Computed values

copper mercury indium telluride (CuHg₂InTe₄) in Cm; GGA-PBEsol; softest optical mode frequency at q = 0 (negative if unstable) 20.12 cm-1
Ga₃AsBi₂ in Cmc2₁; PET-OMat-S (machine-learned potential) (remark: metallic, and in good metals electrons carry most of the heat; the lattice part leaves out scattering by electrons, so may be too high); softest optical mode frequency at q = 0 (negative if unstable) 22.81 cm-1; lattice thermal conductivity at 300 K, averaged over x, y and z 4.745 W/m-K; κ_l,avg (300 K, no isotope scattering) 4.760 W/m-K